When barium strontium niobium oxide (Ba3SrNb2O9) (space group No. 194) is calculated with r²SCAN shifted to the HSE06 gap, the n(0) is 1.96, the ε∞ is 3.85, the real refractive index (589 nm) is 2.00, the optical anisotropy Δn in the long-wavelength limit is 0.059, the birefringence at 589 nm is 0.065 and the reciprocal dispersive power is 35.
When RhIr3Al4 (space group I4/mmm) is calculated with DFT-r2SCAN, the Re εr at 633 nm wavelength is 1.2 and the ε2 at 633 nm is 15.
We ran DFT-r2SCAN on strontium thorium uranium nitride (Sr3Th3UN8) (space group No. 166) and found that its ΔHf is -1.53 eV atom⁻¹.
We ran r²SCAN+rVV10 on Ce4RuAt5 (space group No. 12) and found that its ΔHf is -1.08 eV atom⁻¹.
When magnesium nickel aluminum oxide (Mg14NiAlO16) (space group No. 47) is calculated with r²SCAN+U, the electron effective mass mn* (density of states) is 0.38 m₀, the conduction-band effective DOS at 300 K is 5.9e+18 cm^-3, the energy difference from the first conduction band to the next with the same spin is 1.60 eV, the hole effective mass is 47 m₀, the hole density-of-states effective mass is 13 m₀ and the 300 K effective density of valence-band states NV is 1.2e+21 cm^-3.
When C10H8N6 (space group No. 4) is calculated with r²SCAN+rVV10, the energy above hull (E_hull) is 249 meV per atom, the cohesive energy Ec is 5.12 eV atom⁻¹ and the crystal density is 1.58 g cm⁻³.
We ran DFT-r2SCAN on rubidium ruthenium hydride (Rb4RuH6) (space group No. 167) and found that its number of 4p electrons per rubidium atom in filled states is 6.0, its Rb 4p-band center vs. VBM (occupied states) is -12.41 eV, its number of 4d electrons per ruthenium atom in filled states is 7.7, its Ru 4d-band center vs. VBM (occupied states) is -0.92 eV, its number of 1s electrons per hydrogen atom in filled states is 1.4 and its H 1s-band center vs. VBM (occupied states) is -3.04 eV.
We ran DFT-HSE06 on strontium scandium titanium oxide (Sr4ScTi3O12) (space group No. 229) and found that its calculated E_gap is 0.00 eV.
When intermetallic Y2FeCo3 (space group No. 194) is calculated with DFT-r2SCAN, the number of 4d electrons per yttrium atom in filled states is 2.4, the occupied Y 4d band centre relative to EF is -2.25 eV, the number of 3d electrons per iron atom in filled states is 6.7, the occupied Fe 3d band centre relative to EF is -2.79 eV, the number of 3d electrons per cobalt atom in filled states is 7.8 and the occupied Co 3d band centre relative to EF is -2.34 eV.
When AuGaO2 (space group R-3m) is calculated with DFT-r2SCAN, the bulk elastic modulus is 179 GPa.
We ran DFT-HSE06 on C14H14F6N2O6S2 (space group No. 2) and found that its calculated smallest direct band-gap energy Eg,dir is 4.01 eV and its calculated band gap with SOC is 3.99 eV.
We ran r²SCAN+rVV10 on manganese rhodium telluride (MnRh2Te4) (space group No. 227) and found that its total magnetic moment per atom is 0.00 μB/atom.